formula  symmetry  functional  unscreened plasma energy of free electrons [eV]  lowest plasmon [eV]  plasmonic quality −ε1/ε2 at 633 nm  sunlight absorbed by an opaque piece [%]  daylight through a 10 nm film [%]  mean interband ε2 from 800 to 2500 nm
HfIrNiZr  F-43m, No. 216  DFT (r2SCAN)  5.12  15.08  0.23  41  43  39